First-principles data

When the reaction Rh(C2H4)2(Cp)* + H* → Rh(C2H4)2* + CpH* on Rh(100) is calculated with harmonic transition-state theory on RPBE//rev-vdW-DF2 (remark: an adsorbate's ring lies on the surface, and has nearly left its metal; the path may rise further; the barrier may be far too high, as the path may not begin at the reactant's lowest pose; only an estimate, as no saddle converged), the log10 of the forward rate constant in s⁻¹ at 200 °C, per site at unit coverages is 2.5, the log10 of the forward rate constant in s⁻¹ at 300 °C, per site at unit coverages is 4.3 and the log10 of the forward rate constant in s⁻¹ at 400 °C, per site at unit coverages is 5.5.